DFT results

Crystal  Case  experiment  Theory  Remark  Result
hafnium replacing nickel at the NiSi0.5Ge0.5(10-1)-on-Si0.5Ge0.5(111) interface  1.88×10¹⁴ atoms/cm²  -  r2SCAN  another sort of site lies lower; a lone dopant may differ; an idealized interface; this method failed its lab check  energy change on moving the impurity from the main interface site to the Si site in the bulk of Si0.5Ge0.5 2.88 eV; energy for Ni-site substitution in the second NiSi0.5Ge0.5 atomic layer with respect to the main interfacial site 0.00 eV; E(Si site, NiSi0.5Ge0.5 atomic layer 3) − E(main interface site) 0.09 eV; energy change on moving the impurity from the main interface site to the Ni site in the bulk of NiSi0.5Ge0.5 1.57 eV; energy change on moving the impurity from the main interface site to the Ge site in the bulk of NiSi0.5Ge0.5 0.69 eV
tetragonal copper gallium diselenide (101)/rhombohedral molybdenum disulfide (0001) stack  -  -  r²SCAN+rVV10  -  ideal work of separation 0.26 J/m2; shortest nearest-neighbour distance across the interface 2.27 Å; interfacial dipole 0.26 eV
F-43m InSb(110) on Cc Cu2SiSe3(010)  -  -  r²SCAN+rVV10 with HSE06 band edges  -  valence band offset ΔE_v (positive if lower in Cu2SiSe3) 0.61 eV; conduction band offset ΔE_c (positive if lower in Cu2SiSe3) -0.71 eV
zinc telluride/cadmium selenide heterojunction on ZnTe(001)  -  the interface of ZnTe with CdSe: conduction band offset = 1.35 eV (ZnTe's edge is the higher, film), valence band offset = 0.64 eV (in size)  HSE06 + spin-orbit coupling  -  conduction band offset ΔE_c (positive if lower in ZnTe) -1.377 eV; valence band offset ΔE_v (positive if lower in CdSe) 0.770 eV; calculated E_g(ZnTe) 1.989 eV; calculated E_g(CdSe) 1.381 eV
Al(001)/GaAs(001) interface with As termination and Be on the Ga site  1.56×10¹⁴ atoms/cm²  -  r2SCAN  the reference site may not be converged; an idealized interface; this method failed its lab check on Si and Ge  impurity segregation energy (interface minus bulk GaAs) -0.40 eV
ML gallium selenide contacted by gold(100)  -  -  r²SCAN+rVV10  -  unrelaxed work of adhesion 0.533 J/m2; monolayer–substrate separation 2.856 Å; work function Φ of the contact 5.148 eV; ΔE_vac on adding the sheet -0.846 eV
hexagonal PtSb(10-10)/monoclinic Bi2Se3O10(110) stack  -  -  r²SCAN+rVV10  -  shortest nearest-neighbour distance across the interface 2.61 Å; interfacial dipole 0.18 eV
marcasite-type nickel diantimonide (010)/tetragonal titanium hydride (101) stack  -  -  r²SCAN+rVV10  -  ideal work of separation 1.15 J/m2; shortest nearest-neighbour distance across the interface 2.34 Å; work function difference (NiSb2 minus TiH2) 0.52 eV
2D heterostructure Bi2Te2Se/tin diselenide  -  -  r²SCAN+rVV10 with HSE06 band edges  this method failed a lab check: barrier for holes  valence band offset ΔE_v (positive if lower in Bi2Te2Se) -0.773 eV
bct indium(101) contact on trigonal SrMg2As2(0001)  -  -  r²SCAN+rVV10 with HSE06 band edges  this method failed a lab check: a barrier's change between two metals on one substrate  Φ_Bn 0.95 eV; Φ_Bp 0.91 eV
lithium chloride (110)/nickel(001) interface  -  -  r²SCAN+rVV10  -  equilibrium interfacial distance d_0 2.24 Å
lutetium in contact with boron phosphide (110)  -  -  r²SCAN with HSE06 band edges  this method failed a lab check: a barrier's change between two contacts on one III–V crystal; this method failed a lab check: a barrier's change between two nitrides or other such compounds on Si or Ge  Φ_Bn 1.25 eV; Φ_Bp 0.70 eV
hexagonal Zr5Al3C(10-10)/orthorhombic calcium stannate (001) stack  -  -  r²SCAN+rVV10  -  shortest nearest-neighbour distance across the interface 1.81 Å; interfacial dipole 1.17 eV
tetragonal zinc tin phosphide (101)/tetragonal zinc tin arsenide (101) interface, fit 3  -  -  r²SCAN+rVV10 with HSE06 band edges  not checked against measurements  valence band offset ΔE_v (positive if lower in ZnSnAs2) -0.47 eV; conduction band offset ΔE_c (positive if lower in ZnSnAs2) 0.60 eV
SrTiO3/CaSnO3 on CaSnO3(001)  -  -  a dielectric-dependent hybrid + spin-orbit coupling  -  valence band offset ΔE_v (positive if lower in CaSnO3) 1.053 eV; calculated E_g(SrTiO3) 3.407 eV; calculated E_g(CaSnO3) 4.986 eV
cubic LaMg(100) contact on chalcopyrite silver indium telluride (001)  -  -  r²SCAN+rVV10 with HSE06 band edges  this method failed a lab check: a barrier's change between two metals on one substrate  Φ_Bn 0.06 eV; Φ_Bp 0.74 eV
cubic YMg(111)/orthorhombic Si2CN4(100) stack  -  -  r²SCAN+rVV10  -  shortest nearest-neighbour distance across the interface 2.17 Å; interfacial dipole -1.31 eV
niobium substitution for titanium at the TiSi(111)/Si(001) interface  1.12×10¹⁴ atoms/cm²  -  HSE06  an idealized interface; the same calculation in r2SCAN failed its lab check  impurity segregation energy (interface minus bulk TiSi) -0.08 eV; change in n-type Schottky barrier height (doped − undoped) -0.03 eV
TaPt3 in contact with germanium(110)  -  -  r2SCAN  -  specific interface energy γ_i 0.65 J/m2
2D heterostructure antimony telluride/bismuth oxyiodide  -  -  r²SCAN+rVV10  -  binding energy per unit area 12.64 meV/Å^2; interlayer distance d 3.727 Å; interfacial dipole 0.074 eV
MoTeSe on MoSSe  -  -  HSE06 with r²SCAN's spin-orbit shift  -  calculated E_g(MoSSe) 1.938 eV; calculated E_g(MoTeSe) 1.592 eV
InP/In0.6875Al0.3125As on InP(001)  -  -  HSE06 + spin-orbit coupling  -  conduction band offset ΔE_c (positive if lower in InP) -0.039 eV; valence band offset ΔE_v (positive if lower in In0.6875Al0.3125As) -0.342 eV; calculated E_g(InP) 1.384 eV; calculated E_g(In0.6875Al0.3125As) 1.003 eV
largely disordered AgZr gate electrode on a-ZrO2, with 4.5 interfacial O atoms per nm²  -  -  r2SCAN  a learned potential made the glass; this method failed its lab check  EWF 3.540 eV
fcc copper(110) contact on cubic iron monosilicide (110)  -  -  r²SCAN+rVV10 with HSE06 band edges  this method failed a lab check: a barrier's change between two metals on one substrate  Φ_Bn 0.80 eV; Φ_Bp 0.66 eV